First-principles data

We ran HSE12 on Fr3CuAg2Bi2 (P-1) (P-1 order with 67% unlike pairs) (remark: doubtful: it includes the strain energy of another functional's geometry) and found that its total energy with respect to the C2/m configuration with 67% unlike-atom pairs is -1.212 meV atom⁻¹.

When HfSiGe2O8 (P-1) (P-1 order with 67% unlike pairs) is calculated with r²SCAN, the total energy with respect to the C2/m configuration with 67% unlike-atom pairs is 18.94 meV atom⁻¹.

When FrAgCu2S2 (C2/c) (P-1 order) is calculated with LAK (remark: doubtful: it includes the strain energy of another functional's geometry), the total energy with respect to the C2/m configuration with 67% unlike-atom pairs is 0.686 meV atom⁻¹.